First-principles data

r2SCAN meta-GGA predicts that CaCu2Hf [P4/mmm] has an average Ca Bader charge of 1.28 e, an average Hf Bader charge of 1.41 e and an average Cu Bader charge of -1.35 e.
r2SCAN meta-GGA gives Au2RhZn4 [I4/mmm] an average Rh Bader charge of -0.75 e, an average Au Bader charge of -0.60 e and an average Zn Bader charge of 0.48 e.
r2SCAN+U predicts that BiO3V [P21/c] has an average Bi Bader charge of 1.95 e, an average V Bader charge of 1.94 e and an average O Bader charge of -1.30 e.
r2SCAN+U gives Ni3O4 [C2/m] an average Ni Bader charge of 1.41 e and an average O Bader charge of -1.06 e.
r2SCAN+rVV10 predicts that C4H6CdO2S4 [C2/c] has an average Cd Bader charge of 1.02 e, an average H Bader charge of 0.08 e, an average C Bader charge of 0.29 e, an average O Bader charge of -1.13 e and an average S Bader charge of -0.09 e.
r2SCAN meta-GGA predicts that AlGa2La8 [Immm] has an average La Bader charge of 0.62 e, an average Ga Bader charge of -1.66 e and an average Al Bader charge of -1.63 e.
r2SCAN meta-GGA predicts that cesium orthophosphate [Pnma] has an average Cs Bader charge of 0.86 e, an average P Bader charge of 3.82 e and an average O Bader charge of -1.60 e.
r2SCAN meta-GGA gives C4NbSc2U [P2/m] an average U Bader charge of 1.98 e, an average Sc Bader charge of 1.75 e, an average Nb Bader charge of 1.89 e and an average C Bader charge of -1.84 e.